Simulation summary

Calculations on Cd3Al2Se6 in R3 (on the lattice of Zn3Al2Se6) with GW (G₀W₀@r2SCAN) yield a calculated Eg (direct) of 2.819 eV.
Calculations on magnesium pyroarsenate in C2/m, No. 12 (on the lattice of Mg2Ta2O7) with HSE06 yield a calculated Eg (direct) of 4.303 eV and a 50th-percentile optical transition energy of 11.44 eV.
With r2SCAN+D3(BJ), we obtain for AlSiTe3 in C2/m, No. 12 (on the lattice of InSiTe3) a calculated Eg (direct) of 1.519 eV.
With r2SCANh, we obtain for C4H9NO2Se in P-1 a calculated Eg (direct) of 5.133 eV.
With HSE06, we obtain for ZnCd4S4Se in P1 (-0.5% uniaxial strain along [010]) a calculated Eg (direct) of 2.119 eV, an E_strain of 0.159 meV per atom and a uniaxial stress (tension positive) of -0.287 GPa.
With HSE06+D3, we obtain for C12Cl8N4S2 in C2/m, No. 12 (at 2 GPa) a calculated Eg (direct) of 1.002 eV.
Calculations on LaScOSe2 in P4/nmm, No. 129 with HSE06 yield a calculated Eg (direct) of 0.833 eV and a 50th-percentile optical transition energy of 5.674 eV.
With PBEsol+D3(BJ), we obtain for B2S2O9 in C2, No. 5 (at 6 GPa) a calculated Eg (direct) of 8.010 eV.